{"compound": "Zr2Ti", "space_group": "I4/mmm", "method": "HSE06", "computed band gap [eV]": 0.0}
{"compound": "Ba2PtAu", "space_group": "Amm2", "method": "HSE12s", "computed band gap [eV]": 0.0}